{"compound": "elemental silicon", "system": "Mn substitutional (Mn_Si), charge +1, spin 1, about Td symmetry, nucleus: Mn with 4 Si at 2.48 to 2.49 Å, part of the defect and with the most spin", "method": "DD-PBE0 on HSE06 geometries", "remark": "may be spin-contaminated", "net unpaired spin inside the atomic Voronoi polyhedron [electrons]": 3.622}